Formula; Symmetry; Functional; Bulk modulus [GPa]
Hg₂Zn₆S₇Se; P3m1, No. 156; Stillinger-Weber (force field); 84
Y₂IrCu₃; R3̄m, No. 166; PET-OMat-S (machine-learned potential); 110
Ga4Al3As7; P1; SevenNet-0+D3(BJ) (machine-learned potential); 68
BaInTe₂F; P4/mmm, No. 123; DFT (r2SCAN); 46
NbMo8; I4/mmm; DFT (PBEsol); 269
Nb6V7; R-3m; PET-OMat-S (machine-learned potential); 166
CaAuP; I-4m2; DFT (r2SCAN); 80
Hg2GePbP4; I-4; SevenNet-0 (machine-learned potential); 55